{"formula": "S-for-Al substitution at the Σ7 (321)[-111] STGB of CsCl-type RuAl", "case": "A = 1.00 nm² per solute", "xc": "GGA-PBEsol", "remark": "not checked against measurements", "energy of the solute at its most stable segregation site minus that on a substitutional site in bulk RuAl [eV]": -0.90}